| crystal | space group | system | theory | remark | result |
|---|---|---|---|---|---|
| rutile hafnium oxide (001) | - | 4.9 Å slab | PBE | - | mean NN distance 2.005 angstrom; height difference between the highest and lowest nuclei in the film 3.097 angstrom; min. internuclear distance 1.986 angstrom |
| InGaPAs | Cm, #8 | Si incorporated on the P sublattice (next to 2 Ga and 2 In), 16.7% Si doping | PBE | - | unit-cell parameter a 13.70 angstrom; unit-cell parameter b 4.116 angstrom; lattice constant c 11.81 angstrom; ⟨d_NN⟩ (dopant site, 4-fold coordination) 2.512 angstrom; atomic volume change ΔΩ/Ω_0 0.410 % |
| AlInGa4P4As2 | Cm, #8 | Se incorporated on the P sublattice (next to 1 Al and 3 Ga), 1 of 12 replaced | r2SCAN | doubtful: it includes the strain energy of another functional's geometry | energy of substitution 0.80 eV |
| RuAs | Pnma | (001) surface, 6.3 Å film | LDA | - | computed energy gap 0.00 eV |
| BiInSe3 | - | sheet, under -0.8% of biaxial strain in its plane | LDA | doubtful | IP 6.30 eV |
| tungsten ditelluride (WTe2) | - | sheet | PBE | - | E_vac − E_F 4.44 eV |
| YCI | - | neutral I vacancy in a sheet, 24-atom cell, from the pure elements | PET-OMat-S (machine-learned potential) | - | formation energy 2.43 eV |
| SnGe2SiO8 | Cmm2, #35 | Ga incorporated on the Ge sublattice (site 1 of 2), 1 of 4 replaced | LDA | - | computed widest band gap in the vicinity of the Fermi level 1.522 eV; computed occupied-unoccupied gap 0.000 eV |
| boron nitride (BN) | - | (10-10) film, t ≈ 9 Å, outermost B atoms replaced with Al | WC | - | near-Fermi-level density of states (DOS, window half-width ≈ 0.2 eV) 0.131 states/eV per atom |
| Ga3Al2P2As3 (11-20) | R3m, #160 | 4.0 Å slab | PBE | - | CBM depth below vacuum 3.65 eV |
| NbMoSi3C5 | Cm, #8 | - | PBEsol | - | near-Fermi-level density of states (DOS, window half-width ≈ 0.4 eV) 0.517 states/eV per atom; mixing enthalpy with respect to Imm2 Nb2Si3C5 and Imm2 Mo2Si3C5 4.958 meV/atom |
| NaTaN2 (11-20) | R-3m, #166 | 4.7 Å slab | SevenNet-0 (machine-learned potential) | - | surface energy σ 1.80 J m⁻² |
| CdBe4S3Se2 (11-20) | R3m, #160 | 7.2 Å slab | PBEsol | - | IP 6.06 eV |
| In2SeS | - | sheet | PBE | doubtful | CBM depth below vacuum 4.24 eV |
| Na2Ti2Sb2O | I4/mmm, #139 | - | r²SCAN+rVV10 | doubtful: the average over energy may be far from the value at the Fermi level itself, and can even change the other way | near-Fermi-level density of states (DOS, window half-width ≈ 0.4 eV) 0.441 states/eV per atom |
| niobium diselenide (NbSe2) | P6_3/mmc, #194 | - | rSCAN | - | near-Fermi-level density of states (DOS, window half-width ≈ 0.4 eV) 0.572 states/eV per atom |